Calculated properties

With DD-PBE0 on HSE06 geometries, we obtain for a Cu_i-La_Hf pair in m-HfO2 (charge -1, spin 1/2, about C1 symmetry, nucleus: Hf with 7 O at 2.03 to 2.29 Å, 4.31 Å from the atom with the most spin) (remark: this charge is never the stable one) an atomic spin population (Voronoi partitioning) of 0.019 electrons.
Calculations on a P_C-B_C pair in 4H-SiC (4H polytype, charge +1, spin 1/2, on the quasi-cubic site of C and the quasi-cubic site of C, about C1 symmetry, nucleus: Si with 3 C at 1.87 to 1.88 Å and 1 B at 2.01 Å, 2.01 Å from the atom with the most spin) with DFT-HSE06 yield an atomic spin population (Voronoi partitioning) of 0.112 electrons, a PAW-sphere s spin population of the atom of 0.006 electrons, a site-projected net spin of p character (PAW sphere) of 0.063 electrons and an atomic d spin population ρd (PAW sphere) of 0.015 electrons.